Calculated properties

Li substituting for Pd (site 1 of 2) in D022 NbPd3 in I4/mmm (16.7% Li) was studied in HSE12s, where its density of states N(E) averaged over approximately EF ± 0.4 eV equals 0.396 states/eV per atom.

Zr substituting for Nb in Ti2NbSn in P42/mmc (1 in 8) was studied in DFT (PBEsol), where its density of states N(E) averaged over approximately EF ± 0.4 eV equals 1.387 states/eV per atom.